{"compound": "bond scission in a free Pb(OH)3 molecule to form Pb(OH)2 and OH", "method": "B2GP-PLYP-D3(BJ)//ωB97X-D3(BJ)", "remark": "not checked against measurements", "bond dissociation energy at 0 K [eV]": 0.80}
{"compound": "zinc-blende AlAs", "space_group": "F-43m", "system": "Ta on Al's site, neutral, 2 unpaired electrons", "method": "HSE06", "interatomic separation r(Ta-As) for the 4 As atoms closest to Ta [angstrom]": 2.53, "Ta–As stretching force constant for the 4 nearest As neighbors [eV/Å²]": 8.9}
{"compound": "stepped Ta(110) surface with a single Mo adatom at a close-packed step", "method": "transition-state theory on RPBE with PBEsol's prefactor", "remark": "the same calculation in r2SCAN+rVV10 missed its lab check on barriers; the prefactor is assumed, and may be tenfold off", "frequency per pathway of exchange descent at the step edge at 25 °C [s⁻¹]": 290000, "frequency per pathway of exchange descent at the step edge at 100 °C [s⁻¹]": 7e+06, "frequency per pathway of exchange descent at the step edge at 250 °C [s⁻¹]": 2.7e+08, "frequency per pathway of exchange descent at the step edge at 400 °C [s⁻¹]": 2e+09}
{"compound": "heavily Ga-doped In2O3 (Ia-3) with 1.56% substitution on the In sublattice (4.8×10²⁰ cm⁻³)", "system": "periodic array of neutral dopants, site beside 6 O, at the undoped r2SCAN lattice, site symmetry -3, no spin-orbit coupling", "method": "TASK on r2SCAN geometries", "remark": "not checked against measurements; another form is close in energy, and other methods may prefer it", "CB velocity ratio (doped/undoped, corrected for zone folding, at the E_F expected for 1 e⁻ per dopant)": 1, "retained spectral weight (unfolded conduction band, at the level for 1 electron/dopant) [%]": 100, "Ga contribution to the conduction band at the energy reached by filling it with one electron per dopant [%]": 0.7, "host CB weight on the substitution site before doping (at E_F for one electron per dopant) [%]": 0.9}